- Cu2Ni in I4/mmm, #139: HSEsol mean atomic volume 10.9 Å³/atom
- As2F2O6Zr in P-3m1, #164, fixed ZrP2O6F2 cell: M06 calculated energy band gap 7.07 eV
- Ag2MgSSe3Sn in Cm, #8: DFT-PBEsol lowest ω_opt(Γ) (< 0 if imaginary) 31.90 1/cm
- ordered AgIn0.5Ga0.5Se2 in I-42m, #121: DFT (LDA) formation enthalpy -0.32 eV per atom